Simulation summary

compound; symmetry; method; optimally tuned short-range exact-exchange fraction [%]; second central moment of the Wannier function used in the tuning procedure [Å²]
Y2(SO4)3; No. 167; an optimally tuned hybrid (PBE-based); 41.6; 2.95
double perovskite La2MgSnO6; -; an optimally tuned hybrid (PBE-based); 24.7; 1.35
Ba16Sn7CS32; No. 1; an optimally tuned hybrid (PBE-based); 32.6; 3.11
NaGe2N3; No. 36; an optimally tuned hybrid (PBE-based); 23.8; 1.46
Sr3Ta4O12F2; No. 166; an optimally tuned hybrid (PBE-based); 24.5; 1.16
ordered In0.5Ga0.5Se; No. 156; an optimally tuned hybrid (PBE-based); 31.3; 5.25
double perovskite Sr2AlTaO6; -; an optimally tuned hybrid (PBE-based); 27.2; 1.18
BaBe2(BO3)2; No. 70; an optimally tuned hybrid (PBE-based); 35.4; 1.10
stannite CuZn2InS4; No. 121; an optimally tuned hybrid (PBE-based); 26.6; 0.66
Zn2SiSe4; I-42m; an optimally tuned hybrid (PBE-based); 34.0; 2.43
MgZnSnO4; No. 74; an optimally tuned hybrid (PBE-based); 28.7; 0.93
Cs3ReN3; No. 14; an optimally tuned hybrid (PBE-based); 19.7; 6.04
Hf2ON2; P1; an optimally tuned hybrid (PBE-based); 18.0; 1.83
NaLi2Bi; No. 225; an optimally tuned hybrid (PBE-based); 43.7; 3.55
TiSn4O10; No. 2; an optimally tuned hybrid (PBE-based); 24.1; 0.93
Mg6HfO8; No. 225; an optimally tuned hybrid (PBE-based); 31.0; 1.02
LiSrAs; Pnma; an optimally tuned hybrid (PBE-based); 31.0; 3.51
chalcopyrite BeGeP2; -; an optimally tuned hybrid (PBE-based); 21.5; 1.82
CaZnSi2O6 clinopyroxene; -; an optimally tuned hybrid (PBE-based); 34.1; 0.88
monoclinic LiYO2; P21/c; an optimally tuned hybrid (PBE-based); 28.4; 1.14
Ag16Al8B8OS31; No. 1; an optimally tuned hybrid (PBE-based); 30.0; 2.14
Ag3TaS4; No. 215; an optimally tuned hybrid (PBE-based); 23.7; 2.31
Li3CuO3; No. 136; an optimally tuned hybrid (PBE-based); 25.1; 0.87
Cu2CdGeSeS3; No. 8; an optimally tuned hybrid (PBE-based); 26.2; 0.72